Calculations on the (301)[010] symmetric tilt grain boundary in C11b MoSi2 with DFT-PBEsol (remark: not checked against measurements) yield a work of separation of 4.09 J/m². With DFT-r2SCAN, we obtain for a Zn atom (bonded to 4 O; 2.46 Å from the defect) at an O vacancy holding two H (charge +2; as one H on metal and a hydroxyl; the missing O was bonded to 2 In and 1 Zn; nearest metals Zn at 1.9 Å, In at 2.0 Å, In at 2.3 Å, In at 3.2 Å and In at 3.4 Å) in amorphous oxide of In and Zn in the atomic ratio 1:1 (remark: such values missed their lab check; a learned potential made the glass) a quadrupole coupling C_Q of ⁶⁷Zn of -17.1 MHz and a field-gradient asymmetry η of 0.85. Calculations on a Zn atom (bonded to 4 O; 3.13 Å from the defect) at an O vacancy (charge +2; the missing O was bonded to 3 In; nearest metals In at 2.2 Å, In at 2.9 Å, In at 3.0 Å, Zn at 3.1 Å and Ga at 3.6 Å) in a-In–Ga–Zn–O with cation ratio In:Ga:Zn = 2:1:2 with DFT-r2SCAN (remark: not checked against measurements; a learned potential made the glass; without the cell's charged background, about 0.2 eV higher per unit of positive charge; with the core hole its sign may differ) yield an initial-state Zn 1s binding-energy shift (relative to its element's mean in the defect-free film) of 0.73 eV and an initial-state Zn 1s binding-energy shift (relative to the same atom without the defect) of 0.00 eV. Calculations on the gas-phase reaction [ZnCl2]2 → 2 ZnCl2 with a collision-limit estimate on CCSD(T)//PBE0-D3(BJ) (remark: not checked against measurements) yield a log10 of an upper bound on the high-pressure rate constant in s⁻¹ (200 °C) of 6.6, a log10 of an upper bound on the high-pressure rate constant in s⁻¹ (300 °C) of 8.3 and a log10 of an upper bound on the high-pressure rate constant in s⁻¹ (400 °C) of 9.6. Calculations on the surface reaction CH3NCH(ads) + O(ads) → CH3NC(ads) + OH(ads) on Mo(111) with optB88-vdW//rev-vdW-DF2 (remark: the same calculation in rev-vdW-DF2 missed its lab check) yield an activation barrier from the separately adsorbed reactants of 0.79 eV. With PBEsol ΔSCF on r²SCAN+rVV10 geometries, we obtain for a C atom (bonded to 3 H and N) of intact adsorbed MeNHNH2 on clean (111) surface of copper (coverage 1.14 per nm²) (remark: its lab check passed, but had no case like this; the hole is probably overscreened in this small cell) a core-level C 1s binding energy (from the Fermi level, calibrated to one measured line) of 286.45 eV. With r²SCAN+rVV10, we obtain for an adatom of Cl on free-standing monolayer SnS (puckered) (remark: one charge is never the lowest in HSE06 (negative U); such values missed their lab check) a transition level above valence band (+1/0) of 0.57 eV, a transition level below conduction band (+1/0) of 1.30 eV, a transition level relative to the vacuum level (+1/0) of -4.39 eV, a transition level above valence band (0/-1) of 0.64 eV, a transition level below conduction band (0/-1) of 1.23 eV and a transition level relative to the vacuum level (0/-1) of -4.31 eV. With optB88-vdW//rev-vdW-DF2, we obtain for the reaction Ni(cyclo[C(CHCH3)CHCHCHCH])(EtCp)* → Ni(EtCp)* + cyclo[C(CHCH3)CHCHCHCH]* on Ni-terminated δ-Ni2Si(100) (axes b < a < c) (remark: this method puts whole depositions too far uphill) a reaction energy (each species adsorbed separately) of -0.23 eV. With r²SCAN+rVV10, we obtain for one NH3 molecule in hydrogenated amorphous silicon nitride (SiN:H) with 20% H (modelled as Si44N62H26) (at one cell's lowest site, centred 2.24 Å from the nearest atom of the undisturbed glass, closest contact N to Si 1.83 Å) (remark: not checked against measurements; the glass is a bond-switching model; bonds of the glass change; for the intact gas, which may also react with the glass) a solution energy (from the free gas, negative if bound) of -1.18 eV and a zero-point correction to the solution energy of 0.16 eV. With vdW-DF2, we obtain for SiH3(NEt2) adsorbed on bare Co(0001) (coverage 1.19 per nm², intact) (remark: partly dissociated, with a bond stretched by over 18%; at best metastable, as a reacted form is lower in r2SCAN+rVV10) a shortest bond from adsorbate Si to surface Co of 2.33 Å. With HSE06-D3(BJ) on r²SCAN+rVV10 geometries, we obtain for bilayer PtS2 in the antiparallel AbC CbA configuration (under a vertical pressure of 8 GPa, sites lettered from the bottom, anions in capitals) (remark: not checked against measurements; sensitive to the layer spacing, which this method didn't relax) an energy (enthalpy) relative to AbC AcB stacking of 597.57 meV per unit cell. Calculations on the reaction O-H* + HfCl4 → O-HfCl3* + HCl at a full inhibitor layer of aniline (bound by aniline + OH* → C6H6N* + H2O; 4.2 per nm²) on a-HfO2 (6.7 OH/nm²) (1.19 nm² cell, gas at 10 Pa) with transition-state theory on r²SCAN+rVV10 (remark: not checked against measurements; one patch of a glass that a learned potential made; with estimated vibrations) yield a log10 of the rate constant of desorption of the gaseous product in s⁻¹ (250 °C) of 12.5 and a log10 of the reaction probability per collision (250 °C) of -10.9. Calculations on a Cl atom (bonded to Zr of the surface; accepting an H bond from O; one of 2 alike) of reacted SiH2Cl2 (split into SiH2 (on O) and 2 × Cl (on Zr)) on hydroxylated monoclinic ZrO2(-111), with 4.5 bridging OH per nm² (coverage 0.75 per nm²) with HSE06 ΔSCF on r²SCAN+rVV10 geometries (remark: not checked against measurements; other products may be lower) yield a core-level Cl 2p3/2 binding-energy shift (relative to Cl bonded to Si in gaseous SiH2Cl2) of -4.20 eV. With r²SCAN-D4//ωB97X-D3(BJ), we obtain for gaseous SiMe3(vinyl) (name: vinyltrimethylsilane) (remark: not checked against measurements) a vertical ionization energy of 9.26 eV and an adiabatic ionization energy of 8.77 eV. With DFT-r2SCAN, we obtain for tungsten silicide (WSi2) [#139] (C11b structure, in biaxial tension in (110), equal strains in the plane, free along its normal) (remark: past the first instability in r2SCAN) an in-plane normal stress (along [001], at the highest stress, positive in tension) of 37.7 GPa, an in-plane normal stress (perpendicular to [001] in the plane, at the highest stress, positive in tension) of 35.9 GPa, a shortest W-Si distance (among the unstrained crystal's neighbours, at the highest stress) of 2.58 Å, a longest W-Si distance (among the unstrained crystal's neighbours, at the highest stress) of 3.05 Å, a shortest Si-Si distance (among the unstrained crystal's neighbours, at the highest stress) of 2.73 Å and a longest Si-Si distance (among the unstrained crystal's neighbours, at the highest stress) of 3.07 Å. Calculations on the As_Si–Vac_O pair in low quartz (O2Si) (net spin 1 μB at charge +2 and 0 μB at charge +1, in a metastable form at charge +1) with DFT-HSE06 (remark: it has rearranged away from the named sites; an unsure charge correction) yield a mass-weighted displacement ΔQ between the charge states (+2/+1) of 2.66 amu^½ Å and a largest displacement of an atom between the charge states (+2/+1) of 0.17 Å.